Formula  Symmetry  System  Theory  Result
Ge5SSeTe3  Cm  +3% uniaxial strain parallel to [010]  HSEsol  theoretical electronic band gap 0.67 eV
cubic ordered Mg$_{0.25}$Zn$_{0.75}$Se  Pm$\bar{3}$m, #221  -  PBE  compression modulus 67 GPa
trigonal TaNbN  P3m1, #156  uniaxial [0001] strain of -0.5%  PBEsol  mean transverse normal strain 0.168 %
monoclinic PdPtGeSi  Pm, #6  (001) in-plane biaxial strain of +1.5%  PBE  near-Fermi-level density of states (DOS, window half-width ≈ 0.2 eV) 0.258 states/eV per atom; strain-induced change in total energy 4.258 meV per atom; average in-plane stress (σ$_{xx}$ + σ$_{yy}$)/2 (tensile > 0) 2.794 GPa